{"compound": "AlN(10-10), with one F on each top Al and one H on each top N", "system": "band of the antisymmetric Al-N stretch of NH bonded to three Al (7 modes per cell), 0.9 nm² supercell", "method": "rev-vdW-DF2", "average length of the stretching bonds [Å]": 1.893}
{"compound": "PtAl2 (platinum dialuminide)", "space_group": "Fm-3m, #225", "system": "interstitial S diffusion, ground state S on a Pt site with the Pt atom pushed out, 1 bar each of H2S and H2, dilute limit, no compound formation", "method": "r²SCAN+rVV10 + harmonic transition-state theory on rescaled r²SCAN geometries and vibrations", "remark": "not checked against measurements; the lowest interstitial has a host atom off its site, which may take a high barrier to reach; in the undisturbed crystal it would dissolve less, bind to vacancies much more strongly and perhaps move faster; beyond the dilute limit, so only a formal value", "log₁₀ of the permeability Φ (atoms m⁻¹ s⁻¹) at 100 °C": -8.9, "log₁₀ of the permeability Φ (atoms m⁻¹ s⁻¹) at 400 °C": 4.0, "log₁₀ of the permeability Φ (atoms m⁻¹ s⁻¹) at 800 °C": 10.1}
{"compound": "elemental silicon-I", "system": "pair made of a substitutional As dopant and a substitutional As dopant, μ_tot(q = +2) = 0 μB, μ_tot(q = +1) = 1 μB", "method": "r2SCAN meta-GGA", "remark": "the pair isn't bound at some charges", "ΔQ in the one-dimensional configuration coordinate diagram (+2/+1) [amu^½ Å]": 1.74, "largest single-atom relaxation between charge states +2 and +1 [Å]": 0.10}
{"compound": "ordered Hf0.5Zr0.5O2", "space_group": "Pc, #7", "system": "pair made of substitutional Mg on the Hf site and substitutional Ta on the Hf site, polar orthorhombic phase, Hf and Zr in alternate (001) planes, charge 0, spin 1/2, about C1 symmetry, nucleus: O with 2 Zr at 2.05 to 2.13 Å and 1 Hf at 2.15 Å, 2.8 Å from the atom with the most spin", "method": "HSE06 hybrid DFT", "isotropic ¹⁷O hyperfine constant A_iso [MHz]": -5.14, "anisotropic ¹⁷O hyperfine coupling constant b (A∥ = a + 2b) [MHz]": -3.98, "eQV_zz/h at the ¹⁷O nucleus [MHz]": 2.17, "asymmetry parameter of the electric-field-gradient (EFG) tensor": 0.76, "atomic spin population (Voronoi partitioning) [electrons]": 0.020, "site-projected net spin of s character (PAW sphere) [electrons]": 0.001}
{"compound": "(110) face of zinc-blende ZnS covered with one H2S per outermost zinc atom, with one in three molecules dissociated into SH and H", "system": "band of the S-H stretch of weakly hydrogen-bonded SH bonded to Si and Zn (one mode per cell) at the reacting site after the step S-H* + SiMe3(NMe2) → S-SiMe3* + HNMe2, 1.2 nm² supercell", "method": "r²SCAN+rVV10", "remark": "not checked against measurements; the product may have lower forms", "IR intensity per cell with the field normal to the surface [km/mol]": 3.8}
{"compound": "fluorinated (111) surface of cubic bixbyite In2O3 with 3.4 bridging F atoms per nm²", "system": "C atom (in CHO2; bonded to H and 2 O) of reacted HCOOH (split into CHO2 (on In) and H (on O)), surface concentration Γ = 0.56 nm⁻²", "method": "HSE06 ΔSCF on r²SCAN+rVV10 geometries", "remark": "its lab check passed, but had no case like this; other products may be lower; less sure, as electrons probably drifted into a level that the hole pulls down", "EB(C 1s) (adsorbate-free surface E_vac = 0, calibrated to one experimental line) [eV]": 294.56}
{"compound": "aqueous oxidation of the Si-Si bond of SiH2-SiH2 in the ring SiH2(SiH2)5 (a cluster model of amorphous silicon) by peracetic acid", "system": "3 additional explicit water molecules, 1 M etchant, single-step oxidation", "method": "ωB97M-V/SMD//B3LYP-D4", "remark": "this method missed its lab check; the change with temperature is unreliable", "activation free energy at 80 °C (largest rise from the reactants or any earlier minimum) [kJ/mol]": 127.9, "log10 of the per-bond transition state theory rate in s⁻¹ at 80 °C in 1 M etchant": -6.1}
{"compound": "α-germanium", "system": "pair made of a substitutional Bi dopant and a substitutional P dopant, at the measured lattice, charge +1, spin 1/2, about Cs symmetry, nucleus: Bi with 3 Ge at 2.70 Å and 1 P at 2.76 Å, part of the defect, 2.76 Å from the atom with the most spin", "method": "PBEsol on HSE06 geometries", "remark": "this charge is never the stable one; the isotropic part lacks core polarization", "isotropic hyperfine constant a_iso of bismuth-209 [MHz]": 4647, "anisotropic ²⁰⁹Bi hyperfine constant b (A∥ = a + 2b) [MHz]": 63.5}
{"compound": "isolated Pd adatom on Mo(100)", "method": "transition-state theory on PBEsol", "remark": "the same calculation in r2SCAN+rVV10 missed its lab check on barriers", "rate constant k_hop(25 °C) per path, easiest direction [s⁻¹]": 0.40, "rate constant k_hop(100 °C) per path, easiest direction [s⁻¹]": 150, "rate constant k_hop(250 °C) per path, easiest direction [s⁻¹]": 130000, "rate constant k_hop(400 °C) per path, easiest direction [s⁻¹]": 5.5e+06}
{"compound": "Al(CH3)F adsorbed on Al-terminated NiAl(100)", "method": "rev-vdW-DF2", "remark": "this method missed its lab check", "formation energy ΔEf with respect to solid aluminum and gaseous CH4, HF and H2 [eV]": -2.31}
{"compound": "F occupying an interstitial site under the (131) surface of TiSi2 in the C54 structure with mixed Si/Ti termination", "system": "axes a < b < c, 1.4 F atoms/nm², most stable site 2.15–4.3 Å below the surface", "method": "rev-vdW-DF2", "remark": "metastable, as a structure with a displaced host atom lies lower", "F vib. freq. (fixed host, min. of 3 modes) [cm-1]": 215, "intermediate frequency among the three frozen-host vibrational modes of the fluorine atom [cm-1]": 345, "ν_max(F) (highest of 3 modes, fixed host) [cm-1]": 407}
{"compound": "theta-aluminum(III) oxide", "space_group": "C2/m, #12", "system": "pair made of substitutional N on the O site and substitutional N on the O site, charge +1, spin 1/2, on the O site with 3 Al at a mean 1.79 Å and the O site with 3 Al at a mean 1.79 Å, about C2h symmetry, nucleus: O with 4 Al at 1.76 to 2.00 Å, 2.61 Å from the atom with the most spin, mean of 4 alike", "method": "r²SCAN on HSE06 geometries", "remark": "this charge is never the stable one; in a test radical the isotropic part was over 25% off the all-electron value", "isotropic ¹⁷O hyperfine constant A_iso [MHz]": 1.89, "anisotropic ¹⁷O hyperfine coupling constant b (A∥ = a + 2b) [MHz]": -0.67}
{"compound": "formation of NO* and N* from N2O* on the Ir(111) slab with EtCp preadsorbed at a surface density of 1.9 nm⁻²", "system": "1.61 nm² surface supercell", "method": "rev-vdW-DF2", "breaking N–N bond length in the transition state [Å]": 1.94, "magnitude of the TS imaginary frequency with the slab atoms held fixed [cm-1]": 358, "net charge on the adsorbate at the saddle point (Bader partitioning) [e]": -0.89, "change in forward activation energy on including zero-point energy [eV]": -0.04}
{"compound": "Sb substituting for Si at the coincidence interface of Si-terminated NiSi2(111) with O-terminated α-quartz SiO2(0001)", "system": "one solute atom per 0.88 nm², matched at 7:4 surface cells, rotated by 19.1°, SiO2 strained by 2.4% and 2.4%", "method": "r2SCAN meta-GGA", "remark": "this method missed its lab check; an idealized interface, with no sites tried inside the SiO2; the partner has distorted; the fracture surfaces are metastable; the conductor would break within itself first; the bare oxygen-rich face may have a lower form", "Rice-Wang change in work of separation per solute atom, solute on the NiSi2 fracture surface (negative if embrittling) [eV]": -0.64, "solute-induced change in the work of separation per unit area, with the solute left on the NiSi2 fracture surface [J m-2]": -0.12}
{"compound": "B1 magnesium monoxide", "system": "substitutional Os on the Mg site, μ_tot(q = +1) = 1 μB, μ_tot(q = 0) = 0 μB", "method": "r2SCAN meta-GGA", "remark": "such energies were too low in their lab check", "vertical emission energy for radiative capture of an electron by the defect in charge state +1 [eV]": 1.70, "vertical absorption energy for exciting an electron from the defect at charge 0 to the conduction band [eV]": 3.99, "vertical emission energy for recombination of a valence band hole with the defect in charge state 0 [eV]": 1.70, "vertical photoionization energy for hole emission from charge state +1 [eV]": 3.99}
{"compound": "CoSi2 (cobalt disilicide)", "space_group": "Fm-3m, #225", "system": "cubic fluorite, shear plane (111), shear direction [1-10], all other σij = 0", "method": "r2SCAN meta-GGA", "remark": "past the first instability in r2SCAN", "frequency of the softest non-translational phonon mode in a small supercell under 14% shear strain (negative values denote imaginary modes) [THz]": -2.59, "frequency of the softest non-translational phonon mode in a small supercell under 21% shear strain (negative values denote imaginary modes) [THz]": -4.64, "frequency of the softest non-translational phonon mode in a small supercell under 35% shear strain (negative values denote imaginary modes) [THz]": -5.34}
{"compound": "interstitial O near the a-SiO2/a-InGaZnO4 interface (model 2)", "system": "depth of 1.9 Å in amorphous SiO2 from interface 2, 1 O neighbor(s) in charge state +1, 1 In and 1 Si neighbor(s) in charge state -2", "method": "HSE06 hybrid DFT", "remark": "one site in one model; includes a wider rearrangement of the stack; the defect moves or rebonds away from this site; not converged with the cell's size; this method missed its lab check", "defect effective U parameter centered on charge state 0 [eV]": 0.67, "defect effective U parameter centered on charge state -1 [eV]": -0.94}
{"compound": "beta-gallium sesquioxide", "space_group": "C2/m, #12", "system": "pair made of substitutional Hf on the Ga site and substitutional Li on the Ga site, charge +1, spin 1, on the Ga site with 4 O at a mean 1.84 Å and the Ga site with 6 O at a mean 2.00 Å, about C1 symmetry, nucleus: Ga with 6 O at 1.92 to 2.09 Å, 2.02 Å from the atom with the most spin", "method": "r²SCAN on HSE06 geometries", "⁶⁹Ga quadrupole coupling constant [MHz]": 11.8, "atomic spin population (Voronoi partitioning) [electrons]": -0.007}
{"compound": "amorphous ternary oxide containing indium and gallium in a mole ratio of 1 to 1", "system": "O atom (bonded to 1 In and 2 Ga; 2.36 Å from the defect) at an O vacancy holding one H (charge +1; as H on metal; the missing O was bonded to 2 In and 2 Ga; nearest metals Ga at 1.6 Å, In at 2.2 Å, In at 2.3 Å, Ga at 2.6 Å and Ga at 3.6 Å)", "method": "r2SCAN meta-GGA", "remark": "not checked against measurements; a learned potential made the glass; without the cell's charged background, about 0.2 eV higher per unit of positive charge; with the core hole its sign may differ", "O 1s binding energy shift in the initial-state approximation, relative to the O mean in the pristine film [eV]": 0.60, "initial-state chemical shift of the O 1s XPS binding energy from the same atom's defect-free value [eV]": 0.52}
{"compound": "LaF3(0001) surface", "system": "reaction La(OH)2* + F* → La vacancy + LaF(OH)2(g) at a top La atom (originally bonded to 9 F), surface unit cell of 1.33 nm²", "method": "ωB97M-V//r²SCAN+rVV10", "remark": "not checked against measurements", "ΔE_des of the etch product [eV]": 6.73}
{"compound": "C2H4 adsorbed on bare β-Si3N4(0001)", "system": "coverage 0.67 per nm², intact", "method": "RPBE-D3//r²SCAN+rVV10", "remark": "not checked against measurements; the surface is metastable, as it has a lower form", "adsorption energy, negative when adsorption is favourable [eV]": -2.36}
{"compound": "MgZn3Se4", "space_group": "P-43m", "system": "Cd on Zn's site, an ordered alloy, with the pure elements as reservoirs", "method": "HSE06 hybrid DFT", "remark": "not checked against measurements", "midgap formation energy [eV]": 0.34, "defect charge state q (EF at midgap) [e]": 0.00, "defect formation energy at the valence band maximum (q = 0) [eV]": 0.34}
{"compound": "SiO2(101) (α-cristobalite, 4.9 single silanols/nm²)", "system": "reaction O-Al(OH)(OiPr)* + H2O → O-Al(OH)2* + iPrOH (co-reactant's ligand exchange; following O-H* + AlMe2(OiPr) → O-AlMe(OiPr)* + CH4 and then O-AlMe(OiPr)* + H2O → O-Al(OH)(OiPr)* + CH4; the grafted Al is bonded to one O and one OH of the surface), 1.63 nm² surface cell", "method": "HSE06-D3(BJ)//r²SCAN+rVV10", "calculated thin-slab band gap with surface states for the starting surface [eV]": 6.49, "highest occupied level of the slab relative to the vacuum level before the reaction [eV]": -7.70, "slab LUMO energy relative to vacuum before the reaction step [eV]": -1.21, "calculated E_gap (thin slab, incl. surface states, TS) [eV]": 7.25, "calculated final-state band gap Eg of the thin slab (with surface states, without any gas-phase product) [eV]": 7.02, "E_HOMO (slab, vs. vacuum, after reaction, any gas product removed) [eV]": -8.38}
{"compound": "m-HfO2 (001) slab in vacuum (P21/c, 6 cation layers)", "system": "In-doped on Hf sites in a 2×1 cell, 2 In and 1 O vacancy per 53 Å² cell, bare, dopants in the outermost cation layer", "method": "PBEsol on r²SCAN+rVV10 geometries", "remark": "not checked against measurements", "E_sol per In (bixbyite In2O3 → monoclinic HfO2) [eV per In]": -0.020, "change in vacuum-level discontinuity on dopant incorporation (surface near the dopants minus remote surface) [eV]": -0.06}